Relaxed structures from a DFT study of W on Si's site at the 30° Shockley partial in Si (Fd-3m)

They can include metastable forms and reference structures, such as a clean host or a free molecule. Learned potentials proposed many of the starting structures, and made any amorphous part.

The defect in the dipole's cell (Si575W, charge -2), relaxed in r2SCAN:
576
Lattice="20.5541 -18.8822 0.9265 19.5229 18.8822 -0.7957 0 0 15.3992" pbc="T T T"
Si 11.986 9.025 -0.321
Si 27.568 9.82 -0.262
Si 16.495 5.888 -0.156
Si 25.384 6.668 -0.169
Si 25.362 9.017 -0.185
Si 14.225 9.811 -0.213
Si 14.246 12.18 -0.199
Si 16.55 3.532 -0.084
Si 23.234 3.53 -0.062
Si 23.173 5.882 -0.125
Si 18.721 6.668 -0.127
Si 18.7 9.025 -0.147
Si 20.925 9.807 -0.14
Si 20.933 12.164 -0.115
Si 23.154 12.948 -0.137
Si 16.489 12.954 -0.13
Si 16.544 15.315 -0.064
Si 23.189 15.304 -0.072
Si 21.026 2.74 -0.04
Si 18.788 16.106 -0.031
Si 12.385 -0.413 0.15
Si 18.933 -0.397 0.092
Si 25.779 -0.367 0.109
Si 14.558 0.387 0.079
Si 21.141 0.387 0.08
Si 28.059 0.423 0.133
Si 16.852 -3.535 0.215
Si 19.062 -2.749 0.193
Si 12.43 -2.78 0.274
Si 25.795 -2.723 0.28
Si 28.076 -6.675 0.409
Si 10.289 -6.033 0.437
Si 10.288 -3.724 0.439
Si 30.302 -5.861 0.505
Si 30.29 -3.481 0.457
Si 8.049 -6.729 0.556
Si 5.874 -2.775 0.668
Si 32.55 -2.763 0.717
Si 5.95 -0.395 0.844
Si 3.784 0.406 0.932
Si 32.555 -0.427 1.027
Si 39.527 -0.408 1.061
Si 37.332 0.402 1.087
Si 4.063 2.761 1.159
Si 6.333 3.525 1.243
Si 6.377 5.89 1.321
Si 33.106 3.608 1.409
Si 30.888 2.867 1.515
Si 33.138 5.952 1.468
Si 8.627 6.644 1.518
Si 28.706 6.705 1.612
Si 28.692 9.046 1.635
Si 10.871 9.837 1.579
Si 9.188 -0.623 1.72
Si 10.952 2.691 1.679
Si 13.133 5.876 1.678
Si 26.509 5.886 1.743
Si 15.349 9.031 1.725
Si 24.251 9.798 1.748
Si 13.175 3.514 1.763
Si 26.568 3.532 1.803
Si 19.84 5.881 1.806
Si 15.363 6.669 1.753
Si 22.058 6.664 1.799
Si 22.034 9.017 1.781
Si 17.582 9.811 1.773
Si 24.251 12.147 1.77
Si 17.597 12.171 1.797
Si 19.828 12.954 1.817
Si 17.682 2.743 1.863
Si 24.365 2.743 1.861
Si 19.899 3.526 1.87
Si 19.877 15.311 1.887
Si 22.105 16.105 1.876
Si 15.609 -0.401 2.049
Si 22.302 -0.397 1.992
Si 11.25 0.366 2.046
Si 17.815 0.391 2.012
Si 24.517 0.391 1.963
Si 17.956 -16.111 2.081
Si 20.185 -15.318 2.07
Si 20.241 -12.959 2.148
Si 20.193 -3.532 2.124
Si 15.736 -2.754 2.138
Si 22.412 -2.749 2.132
Si 15.825 -12.151 2.193
Si 22.473 -12.175 2.168
Si 15.827 -9.803 2.227
Si 22.496 -9.812 2.202
Si 18.044 -9.022 2.194
Si 24.731 -9.027 2.25
Si 18.026 -6.67 2.186
Si 24.734 -6.658 2.233
Si 13.576 -5.906 2.248
Si 20.244 -5.886 2.179
Si 13.536 -3.553 2.199
Si 26.962 -3.474 2.234
Si 29.364 -0.224 2.16
Si 11.388 -9.063 2.347
Si 26.968 -5.853 2.31
Si 9.171 -2.883 2.329
Si 29.198 -2.61 2.335
Si 29.197 -9.857 2.403
Si 11.379 -6.725 2.373
Si 31.432 -6.665 2.463
Si 6.941 -5.957 2.498
Si 6.961 -3.618 2.543
Si 33.674 -5.887 2.632
Si 33.698 -3.511 2.683
Si 7.253 0.363 2.695
W 31.575 0.922 2.727
Si 35.968 -2.775 2.783
Si 2.71 -0.408 2.85
Si 0.518 0.399 2.894
Si 36.165 -0.411 2.961
Si 34.009 0.476 3.128
Si 7.479 2.702 3.152
Si 34.168 2.838 3.344
Si 32.027 6.71 3.416
Si 9.752 3.43 3.537
Si 29.809 3.629 3.512
Si 9.753 5.821 3.476
Si 29.805 5.963 3.529
Si 11.986 9.027 3.53
Si 11.987 6.647 3.577
Si 14.221 9.823 3.634
Si 27.581 9.809 3.581
Si 14.234 12.198 3.648
Si 14.32 2.733 3.728
Si 27.657 2.742 3.741
Si 16.491 5.883 3.693
Si 23.181 5.881 3.721
Si 18.718 6.665 3.722
Si 25.394 6.67 3.672
Si 18.7 9.023 3.7
Si 25.367 9.02 3.661
Si 20.925 9.807 3.708
Si 20.939 12.165 3.731
Si 23.162 12.949 3.71
Si 16.478 12.964 3.718
Si 27.79 0.375 3.849
Si 21.031 2.741 3.803
Si 16.545 3.525 3.767
Si 23.24 3.527 3.779
Si 16.523 15.327 3.789
Si 23.21 15.307 3.772
Si 18.767 16.11 3.818
Si 18.97 -0.396 3.928
Si 25.589 -0.394 3.923
Si 21.177 0.389 3.91
Si 21.271 -16.116 3.987
Si 16.879 -15.296 4.029
Si 23.515 -15.324 4.016
Si 19.069 -2.75 4.038
Si 14.451 0.384 3.956
Si 23.576 -12.964 4.095
Si 16.916 -12.943 4.105
Si 19.138 -12.167 4.083
Si 19.15 -9.811 4.116
Si 21.375 -9.031 4.123
Si 21.361 -6.674 4.111
Si 16.91 -5.893 4.112
Si 23.587 -5.894 4.14
Si 16.86 -3.54 4.061
Si 23.543 -3.537 4.076
Si 12.423 -2.776 4.13
Si 25.764 -2.744 4.116
Si 12.238 -0.431 4.053
Si 25.819 -12.19 4.162
Si 12.507 -9.838 4.242
Si 25.845 -9.822 4.187
Si 14.714 -9.032 4.164
Si 14.699 -6.682 4.16
Si 28.084 -9.041 4.302
Si 28.091 -6.661 4.259
Si 10.246 -5.913 4.293
Si 10.23 -3.552 4.302
Si 30.333 -3.459 4.298
Si 8.047 -6.726 4.404
Si 30.327 -5.844 4.362
Si 5.915 -2.794 4.51
Si 32.606 -2.736 4.635
Si 6.128 -0.432 4.633
Si 3.918 0.39 4.736
Si 39.439 -0.4 4.913
Si 32.87 -0.406 4.995
Si 37.226 0.405 4.958
Si 30.76 0.529 5.046
Si 4.082 2.753 4.997
Si 6.347 3.517 5.076
Si 6.386 5.885 5.161
Si 33.103 3.64 5.29
Si 33.124 5.972 5.336
Si 30.914 2.839 5.415
Si 8.632 6.644 5.363
Si 10.873 9.838 5.431
Si 10.926 2.676 5.545
Si 13.125 5.866 5.53
Si 28.702 6.698 5.485
Si 28.691 9.042 5.493
Si 13.162 3.499 5.617
Si 26.54 3.541 5.649
Si 26.5 5.893 5.596
Si 15.357 6.663 5.6
Si 22.06 6.662 5.643
Si 15.347 9.029 5.569
Si 22.034 9.015 5.628
Si 17.581 9.809 5.619
Si 24.25 9.795 5.595
Si 24.248 12.144 5.623
Si 17.599 12.17 5.638
Si 17.687 2.743 5.707
Si 24.344 2.743 5.717
Si 19.903 3.526 5.715
Si 19.842 5.881 5.652
Si 19.83 12.954 5.66
Si 19.881 15.313 5.723
Si 22.112 16.107 5.712
Si 17.838 0.391 5.833
Si 24.473 0.391 5.839
Si 17.936 -16.113 5.938
Si 20.17 -15.323 5.923
Si 15.641 -0.403 5.855
Si 22.271 -0.4 5.862
Si 28.821 -0.425 5.854
Si 20.231 -12.964 6
Si 15.82 -12.154 6.05
Si 22.462 -12.18 6.02
Si 18.041 -9.024 6.047
Si 18.022 -6.672 6.04
Si 20.24 -5.89 6.031
Si 13.543 -3.557 6.047
Si 20.188 -3.535 5.975
Si 15.741 -2.756 5.979
Si 22.405 -2.753 5.982
Si 11.103 0.346 5.994
Si 15.824 -9.805 6.081
Si 22.486 -9.82 6.052
Si 24.719 -9.043 6.101
Si 24.71 -6.682 6.082
Si 13.581 -5.91 6.089
Si 26.899 -3.537 6.08
Si 11.387 -9.069 6.171
Si 11.382 -6.732 6.173
Si 26.941 -5.898 6.159
Si 29.132 -2.741 6.167
Si 29.199 -9.856 6.252
Si 31.439 -6.663 6.321
Si 9.146 -2.872 6.307
Si 6.935 -5.96 6.35
Si 6.945 -3.623 6.421
Si 33.682 -5.895 6.503
Si 33.722 -3.524 6.576
Si 2.751 -0.404 6.636
Si 7.096 0.392 6.645
Si 35.98 -2.758 6.655
Si 0.549 0.399 6.689
Si 36.115 -0.389 6.887
Si 9.149 -0.619 6.962
Si 33.907 0.452 6.992
Si 7.451 2.722 7.02
Si 34.155 2.805 7.174
Si 9.746 5.827 7.329
Si 32.015 6.731 7.281
Si 9.737 3.44 7.392
Si 29.819 3.566 7.396
Si 29.815 5.921 7.393
Si 11.985 6.646 7.427
Si 11.989 9.024 7.379
Si 27.568 9.816 7.425
Si 16.497 5.886 7.539
Si 25.382 6.668 7.525
Si 18.701 9.024 7.548
Si 25.36 9.017 7.512
Si 14.228 9.808 7.485
Si 14.251 12.176 7.499
Si 14.334 2.732 7.574
Si 27.637 2.768 7.583
Si 16.554 3.53 7.613
Si 23.226 3.528 7.634
Si 23.172 5.881 7.573
Si 18.722 6.667 7.57
Si 20.925 9.806 7.556
Si 20.933 12.164 7.58
Si 23.154 12.948 7.559
Si 16.492 12.955 7.566
Si 16.551 15.315 7.634
Si 23.188 15.305 7.623
Si 21.019 2.74 7.656
Si 18.794 16.106 7.666
Si 21.28 -16.118 7.827
Si 12.389 -0.414 7.85
Si 18.931 -0.398 7.789
Si 25.583 -0.402 7.783
Si 14.563 0.387 7.779
Si 21.138 0.387 7.771
Si 27.77 0.42 7.756
Si 16.86 -15.311 7.89
Si 23.524 -15.328 7.855
Si 23.58 -12.969 7.938
Si 19.131 -12.173 7.935
Si 16.851 -3.537 7.914
Si 23.532 -3.541 7.929
Si 19.06 -2.751 7.89
Si 16.908 -12.955 7.96
Si 25.824 -12.199 8.007
Si 19.148 -9.816 7.967
Si 25.845 -9.83 8.036
Si 14.708 -9.031 8.017
Si 21.372 -9.034 7.974
Si 14.689 -6.681 8.013
Si 21.358 -6.678 7.962
Si 16.901 -5.891 7.965
Si 23.583 -5.898 7.992
Si 12.431 -2.781 7.972
Si 25.754 -2.752 7.973
Si 12.489 -9.808 8.1
Si 28.084 -6.669 8.111
Si 10.29 -6.035 8.135
Si 10.289 -3.725 8.138
Si 28.084 -9.047 8.153
Si 8.05 -6.732 8.249
Si 30.32 -5.846 8.213
Si 30.319 -3.458 8.164
Si 5.873 -2.774 8.363
Si 32.589 -2.709 8.5
Si 5.947 -0.393 8.534
Si 3.779 0.408 8.62
Si 39.534 -0.407 8.742
Si 37.342 0.401 8.777
Si 32.801 -0.361 8.94
Si 4.062 2.761 8.855
Si 6.333 3.525 8.941
Si 6.378 5.89 9.02
Si 33.104 3.614 9.139
Si 33.129 5.953 9.179
Si 8.627 6.643 9.218
Si 30.896 2.874 9.346
Si 28.691 6.728 9.313
Si 28.684 9.064 9.331
Si 10.874 9.834 9.278
Si 9.186 -0.623 9.417
Si 10.953 2.691 9.378
Si 13.135 5.874 9.376
Si 26.497 5.9 9.446
Si 15.366 6.663 9.45
Si 15.354 9.023 9.42
Si 24.25 9.798 9.446
Si 13.178 3.513 9.462
Si 26.535 3.547 9.512
Si 19.84 5.881 9.506
Si 22.058 6.663 9.498
Si 22.033 9.016 9.48
Si 17.585 9.808 9.47
Si 24.25 12.148 9.468
Si 17.602 12.167 9.493
Si 19.832 12.952 9.515
Si 17.682 2.743 9.563
Si 24.339 2.745 9.566
Si 19.898 3.525 9.571
Si 19.884 15.31 9.583
Si 22.11 16.105 9.573
Si 22.263 -0.401 9.707
Si 28.819 -0.38 9.714
Si 11.249 0.365 9.744
Si 17.824 0.392 9.716
Si 24.459 0.392 9.69
Si 17.962 -16.115 9.783
Si 20.188 -15.321 9.77
Si 20.24 -12.963 9.848
Si 20.184 -3.536 9.826
Si 15.738 -2.753 9.838
Si 22.4 -2.754 9.836
Si 15.616 -0.4 9.751
Si 15.819 -12.155 9.901
Si 22.47 -12.181 9.867
Si 15.824 -9.806 9.93
Si 22.489 -9.821 9.901
Si 18.041 -9.026 9.896
Si 18.021 -6.673 9.887
Si 24.71 -6.682 9.932
Si 13.577 -5.904 9.948
Si 20.238 -5.891 9.88
Si 13.538 -3.551 9.899
Si 26.897 -3.531 9.935
Si 24.721 -9.044 9.95
Si 26.94 -5.893 10.01
Si 9.171 -2.884 10.027
Si 29.121 -2.711 10.022
Si 30.886 0.614 9.965
Si 29.199 -9.858 10.104
Si 11.385 -9.057 10.053
Si 11.378 -6.719 10.075
Si 31.445 -6.667 10.165
Si 6.939 -5.955 10.191
Si 6.96 -3.616 10.239
Si 33.693 -5.905 10.34
Si 33.737 -3.538 10.401
Si 7.247 0.361 10.392
Si 36.006 -2.773 10.492
Si 2.718 -0.408 10.541
Si 0.53 0.399 10.583
Si 36.285 -0.417 10.699
Si 34.122 0.386 10.788
Si 7.478 2.701 10.85
Si 34.197 2.765 11.004
Si 32.028 6.72 11.125
Si 9.751 3.428 11.235
Si 29.788 3.721 11.233
Si 9.752 5.818 11.175
Si 29.787 6.03 11.24
Si 11.988 9.021 11.228
Si 11.987 6.643 11.275
Si 14.228 9.804 11.332
Si 27.573 9.825 11.278
Si 14.249 12.169 11.345
Si 14.32 2.733 11.428
Si 27.651 2.771 11.435
Si 16.492 5.882 11.394
Si 23.178 5.882 11.425
Si 18.718 6.665 11.423
Si 25.388 6.675 11.379
Si 18.701 9.023 11.4
Si 25.364 9.026 11.364
Si 20.926 9.807 11.408
Si 20.94 12.165 11.431
Si 16.489 12.949 11.419
Si 23.163 12.95 11.41
Si 21.026 2.741 11.509
Si 16.546 3.524 11.468
Si 23.232 3.528 11.49
Si 16.545 15.308 11.49
Si 23.211 15.308 11.473
Si 18.785 16.105 11.52
Si 18.973 -0.394 11.643
Si 21.181 0.39 11.638
Si 27.715 0.407 11.62
Si 21.277 -16.117 11.685
Si 16.881 -15.313 11.733
Si 23.519 -15.324 11.716
Si 19.069 -2.748 11.743
Si 25.541 -0.394 11.653
Si 14.452 0.385 11.656
Si 16.918 -12.956 11.806
Si 23.578 -12.965 11.795
Si 19.138 -12.172 11.782
Si 19.15 -9.815 11.816
Si 21.374 -9.033 11.823
Si 21.357 -6.676 11.813
Si 16.912 -5.89 11.814
Si 23.582 -5.897 11.843
Si 16.86 -3.538 11.764
Si 23.532 -3.54 11.781
Si 12.423 -2.774 11.829
Si 25.75 -2.744 11.827
Si 12.237 -0.429 11.752
Si 25.82 -12.192 11.863
Si 12.511 -9.829 11.946
Si 25.845 -9.824 11.888
Si 14.717 -9.026 11.866
Si 14.7 -6.677 11.861
Si 28.085 -9.043 12.002
Si 28.09 -6.664 11.958
Si 10.245 -5.908 11.994
Si 10.229 -3.548 12.002
Si 30.338 -3.456 11.998
Si 8.042 -6.714 12.102
Si 30.328 -5.844 12.052
Si 5.916 -2.796 12.21
Si 32.626 -2.735 12.321
Si 6.125 -0.433 12.333
Si 3.915 0.388 12.438
Si 30.947 0.602 12.428
Si 39.503 -0.409 12.626
Si 33.009 -0.407 12.695
Si 37.319 0.397 12.672
Si 4.083 2.752 12.698
Si 6.347 3.515 12.776
Si 6.386 5.883 12.862
Si 33.139 3.608 12.958
Si 33.144 5.949 13.023
Si 30.938 2.866 13.052
Si 8.632 6.642 13.063
Si 10.871 9.835 13.126
Si 10.924 2.676 13.245
Si 13.124 5.865 13.23
Si 28.687 6.747 13.19
Si 28.682 9.077 13.195
Si 13.16 3.498 13.317
Si 26.501 5.898 13.302
Si 15.357 6.661 13.302
Si 22.058 6.664 13.347
Si 15.348 9.024 13.273
Si 22.033 9.017 13.33
Si 17.583 9.806 13.322
Si 24.249 9.797 13.299
Si 24.247 12.146 13.325
Si 17.602 12.166 13.344
Si 17.685 2.745 13.411
Si 24.351 2.744 13.422
Si 19.901 3.527 13.421
Si 26.546 3.543 13.363
Si 19.841 5.882 13.355
Si 19.833 12.952 13.364
Si 19.886 15.31 13.429
Si 22.116 16.106 13.416
Si 29.02 -0.338 13.479
Si 17.834 0.393 13.54
Si 17.957 -16.118 13.639
Si 20.183 -15.319 13.625
Si 15.638 -0.401 13.557
Si 22.303 -0.394 13.593
Si 24.519 0.395 13.603
Si 20.239 -12.961 13.7
Si 15.829 -12.151 13.745
Si 22.468 -12.175 13.72
Si 18.046 -9.022 13.747
Si 18.026 -6.669 13.741
Si 20.244 -5.886 13.734
Si 13.542 -3.554 13.747
Si 20.192 -3.531 13.68
Si 15.74 -2.753 13.68
Si 22.411 -2.748 13.693
Si 11.1 0.347 13.694
Si 15.829 -9.802 13.78
Si 22.491 -9.815 13.751
Si 24.724 -9.034 13.801
Si 24.72 -6.67 13.781
Si 13.581 -5.905 13.789
Si 26.924 -3.509 13.779
Si 11.388 -9.06 13.873
Si 11.382 -6.724 13.873
Si 26.952 -5.878 13.855
Si 29.156 -2.689 13.851
Si 29.198 -9.859 13.951
Si 31.437 -6.666 14.015
Si 9.145 -2.871 14.008
Si 6.934 -5.959 14.054
Si 6.943 -3.622 14.124
Si 33.689 -5.921 14.186
Si 33.731 -3.562 14.242
Si 35.989 -2.776 14.344
Si 7.092 0.39 14.348
Si 2.764 -0.405 14.35
Si 0.567 0.396 14.411
Si 36.189 -0.415 14.572
Si 9.146 -0.618 14.663
Si 33.996 0.387 14.715
Si 7.45 2.72 14.721
Si 34.169 2.755 14.861
Si 29.825 3.608 15.01
Si 9.745 5.826 15.029
Si 32.034 6.728 14.964
Si 9.735 3.439 15.092
Si 29.825 5.949 15.063
Si 11.983 6.646 15.127
Si 14.331 2.733 15.275
Si 27.679 2.744 15.273
Si 21.285 -16.118 15.531
Si 16.858 -15.319 15.581
Si 23.527 -15.328 15.557
Si 23.58 -12.969 15.639
Si 19.135 -12.172 15.633
Si 23.563 -3.519 15.631
Si 16.913 -12.96 15.655
Si 25.823 -12.2 15.708
Si 19.154 -9.813 15.666
Si 25.843 -9.832 15.735
Si 14.713 -9.025 15.714
Si 21.379 -9.026 15.674
Si 14.691 -6.677 15.712
Si 21.372 -6.667 15.663
Si 16.903 -5.888 15.664
Si 23.6 -5.88 15.693
Si 12.499 -9.81 15.792
Si 28.078 -9.051 15.851
